optB88-vdW//rev-vdW-DF2 gives N2 adsorbed on F-precovered Mo(110) with 10.7 F atoms per nm² (periodic surface cell of 1.12 square nanometres) (remark: the same calculation in rev-vdW-DF2 missed its lab check on clean surfaces; the layer rearranges into a higher form than its reference, and a lower one may exist; the layer has a lower arrangement that the search missed) an adsorbate binding energy (negative = attractive) of -0.89 eV and an adsorption energy penalty vs. the clean surface (positive = weaker binding) of 0.61 eV.
ωB97M-V/SMD//B3LYP-D4 gives the aqueous cleavage of the Si-O bond of Si(OSiH3)F2-OSiH3 (a cluster model of SiO2) by HF with H3PO4 (3 further explicit waters, etchant at 1 mol/L, its parts already together, associative path) (remark: this method missed its lab check; in ωB97M-V/SMD it lies below a neighboring minimum, so is no barrier from that side) a ΔG(separated reactants → TS2) at 25 °C (H transfer) of 34.7 kJ/mol.
r2SCAN + dilute-defect thermodynamics predicts that interstitial Lu in LuSi (Cmcm) (remark: not checked against measurements) has an effective energy of formation of the defect at low temperature, stoichiometric crystal of 6.83 eV.
r2SCAN meta-GGA gives the I_1 stacking fault on (0001) in aluminum nitride (P63mc, No. 186) (ε_⊥ = +3% (tension positive), energies as enthalpies at the resulting constant normal stress) (remark: not checked against measurements) a planar fault energy of 73.0 mJ/m².
DFT (PBEsol) gives a supported Sn_3 cluster on bare MgO(100) (minimum-energy configuration found, non-reacted with the surface) (remark: the same calculation in r2SCAN+rVV10 missed its lab check) an average adatom–adatom binding energy per atom of the cluster, isolated-adatom reference (positive = attractive) of 1.18 eV and a detachment energy of one atom to an isolated adatom of 1.46 eV.
r2SCAN+rVV10 predicts that a cluster of 6 Al atoms on Ru(0001) precovered with 0.25 ML of O at hcp sites in a (2×2) pattern (energetically best mounded or standing shape) (remark: the slab's magnetism may be an artefact) has a r_min(Al-Al) within the cluster of 2.59 Å, a nearest-neighbour distance to surface O of 1.79 Å, a cluster net charge from Bader analysis of 5.94 e, a cluster-projected net spin moment, Hirshfeld scheme of 0.6 Bohr magnetons and a cluster–support adhesion energy, E_adh (gas-phase cluster fixed in the adsorbed geometry as reference, positive for binding) of 14.24 eV.
r2SCAN-D4//ωB97X-D3(BJ) predicts that the gas-phase dissociative ionization e⁻ + TaO2F → TaO2 + F⁺ + 2 e⁻ (remark: not checked against measurements) has a 0 K thermochemical threshold energy of 23.50 eV.
HSE06 hybrid DFT predicts that aluminum- and silicon-doped Pca2_1 Hf0.5Zr0.5O2 with the two dopants on 6.25% and 3.12% of the cation sites respectively and 1.56% of the O sites vacant for charge compensation (relaxed lattice parameters and positions (zero stress), one Zr15Hf14Al2SiO63 SQS, no configurational averaging) (remark: the polar phase is strongly distorted) has a mean strain-clamped static permittivity, electronic plus ionic of 27.4, a static dielectric tensor component ε_11 at fixed strain, with 1 along the long axis a of 19.5, a static dielectric constant along b at fixed strain of 27.8 and a static relative permittivity ε_r along the polar c-axis at constant strain of 35.0.
BEEF-vdW on rescaled rev-vdW-DF2 geometries predicts that Al/Co-terminated CoAl(110) with one Al atom 2.1 Å below the surface replaced by P (remark: the same calculation in rev-vdW-DF2 missed its lab check on pure metals) has a substitution energy E_sub with PH3 gas minus 3/2 H2 as the P reservoir and solid Al as the Al reservoir of -0.05 eV and a solute segregation energy (zero at the corresponding site 4.1 Å deep, negative where this site is more stable) of -0.49 eV.
r2SCAN+rVV10 gives the reaction O-H* + HBpin → O-B(pin)* + H2 (HBpin = pinacolborane) on a-Al2O3 (7.2 OH/nm²) (1.11 nm² periodic slab model) (remark: not checked against measurements; one patch of a glass that a learned potential made; other bonds change too; the slab has a lower form) a ΔE, separated reactants → adsorbed products of -1.73 eV, a reaction energy from the separated reactants to the separated products of -1.62 eV and a byproduct desorption energy, E_des of 0.10 eV.
HSE06 hybrid DFT predicts that molecular O2 at an interstitial site in a-In-Zn-O (In:Zn atomic ratio 5:1) (adjacent to a void, where the charge 0 state is a triplet O2 molecule with no metal bound to either O) (remark: a learned potential made the glass; not checked against measurements, and a related check on crystals missed; one site in one model; includes a lasting rearrangement of the glass) has a transition level ε(0/−2) measured down from the CBM of -0.06 eV and a transition level ε(−1/−2) measured down from the CBM of -0.16 eV.
r2SCAN+rVV10 predicts that the reaction O-H* + Ru(EtCp)2 → O-Ru(EtCp)* + EtCpH (Ru(EtCp)2 = bis(ethylcyclopentadienyl)ruthenium) at a full inhibitor layer of aniline (bound by aniline + OH* → C6H6N* + H2O; 3.9 per nm²), less one molecule per cell, on a-Ta2O5 (4.7 OH/nm²) (1.27 nm² periodic slab model) (remark: not checked against measurements; crowded by its periodic images; from a constrained structure, not a true saddle; one patch of a glass that a learned potential made; the slab has a lower form) has an energy barrier with respect to the adsorbed state of 1.10 eV.
PBE0-D3(BJ)//ωB97X-D3(BJ) gives gaseous MoCl3(PMe3)2⁺ (triplet, cation of: trichlorobis(trimethylphosphine)molybdenum) (remark: the singlet is spin-contaminated, so the true gap is probably about twice this) a S–T gap E_singlet − E_triplet (without ZPVE) of 0.35 eV.
transition-state theory with Eckart tunneling on PBE0-D3(BJ)//ωB97X-D3(BJ) predicts that the gas-phase reaction WCl5 + SiF(OSiH3)3 → WCl4F + SiCl(OSiH3)3 (second reactant: a molecular model of a fluoride; surface modeled: silica) (remark: not checked against measurements; strong spin-orbit coupling is left out) has a log10 k at 100 °C (high-pressure limit, k in cm³ molecule⁻¹ s⁻¹) of -26.8, a log10 k at 200 °C (high-pressure limit, k in cm³ molecule⁻¹ s⁻¹) of -24.6, a log10 k at 300 °C (high-pressure limit, k in cm³ molecule⁻¹ s⁻¹) of -23.0 and a log10 k at 400 °C (high-pressure limit, k in cm³ molecule⁻¹ s⁻¹) of -21.9.
RPBE on r2SCAN+rVV10 geometries gives adsorbate-free Cu(100) a work function Φ of 4.37 eV.
r2SCAN+rVV10 gives C2H2 adsorbed on bare Ir(111) (coverage 0.98 per nm², intact) (remark: this method missed its lab check) an electronic adsorption energy ΔE_ads, exothermic negative of -3.21 eV.
r2SCAN-D4//ωB97X-D3(BJ) gives the gas-phase dissociative electron attachment e⁻ + SiH2(OMe)2 → SiH(OMe)2⁻ + H (remark: not checked against measurements) a 0 K thermochemical threshold energy of 2.71 eV.
r2SCAN meta-GGA predicts that wurtzite Al0.75Sc0.25N with Ga on 16.7% of the cation sites ((0001) film at +2% biaxial strain, one quasi-random Al28Sc12Ga8N48 cell, uniform polarization reversal through the layered hexagonal structure) (remark: not checked against measurements) has a switching barrier E_b of 215.9 meV per formula unit and a relative energy of the reversed state (initial state = 0, dopants not redistributed) of 4.5 meV per formula unit.
PBEsol (partly with r2SCAN force constants) + T-matrix and Boltzmann transport gives Zn-site Ga in wurtzite zinc(II) oxide (+1 charge state, excluding phonon scattering by free carriers, isotropic average) (remark: the same calculation in r2SCAN missed its lab check on dopants that give free carriers; the defect's scattering is probably a little low) a κ_ph (T = 300 K, n_def = 1 × 10¹⁷ cm⁻³) of 46.4 W/mK, a lattice thermal conductivity at 300 K for a defect concentration of 1 × 10¹⁸ cm⁻³ of 46.3 W/mK, a 300 K lattice thermal conductivity at a defect density of 1E19 cm-3 of 46.0 W/mK, a k_ph (300 K, defect conc. 1e20 cm⁻³) of 42.7 W/mK and a lattice part of the thermal conductivity at 300 K with 1 × 10²¹ defects per cm³ of 28.2 W/mK.
DD-PBE0 on HSE06 geometries gives P on Si's site next to interstitial H in zinc-blende SiGe (F-43m) (an ordered alloy, charge +1, spin 1/2, about C3v symmetry, nucleus: Si with 4 Ge at 2.38 to 2.40 Å, 6.57 Å from the atom with the most spin, mean of 3 alike) (remark: this charge is never the stable one; rough, as it's sensitive to the k-mesh; the isotropic part lacks core polarization) an A_iso(²⁹Si) of -11.2 MHz and a b(²⁹Si) (A∥ = a + 2b) of 0.24 MHz.
ωB97M-V//ωB97X-D3(BJ) predicts that the gas-phase dissociative ionization e⁻ + Te(NMe2) → Te⁺ + NMe2 + 2 e⁻ (remark: not checked against measurements) has a 0 K thermochemical threshold energy of 10.83 eV.
r2SCAN-D4//ωB97X-D3(BJ) predicts that the gas-phase dissociative electron attachment e⁻ + GaMeF2 → GaF2⁻ + CH3 (remark: not checked against measurements) has a 0 K thermochemical threshold energy of 0.30 eV.
DD-r2SCAN predicts that Si-site Os in low quartz (silicon dioxide) (net magnetization 3 μB (q = -1), 2 μB (q = -2), metastable geometry for q = -1) has a transition level ε(−1/−2) measured from the VBM of 9.37 eV and a transition level ε(−1/−2) measured down from the CBM of 1.21 eV.
r2SCAN with half a core hole gives an O atom (neighbours Ga at 1.82 Å (which has 4 O), Zn at 1.93 Å (4 O), In at 2.18 Å (6 O), Zn at 2.37 Å (5 O)) in amorphous In-Ga-Zn oxide (In:Ga:Zn = 1:2:1) (defect-free, quenched sample 3, 1 eV broadening, energy scale calibrated to ZnO's measured peak) (remark: not checked against measurements; a learned potential made the glass) a peak absorption cross section at the oxygen K edge (1st peak out of 3) of 0.84 Mb, a peak absorption cross section at the oxygen K edge (2nd peak out of 3) of 1.12 Mb and an O K-edge XAS peak height (absolute cross section, 3rd of 3 peaks) of 0.44 Mb.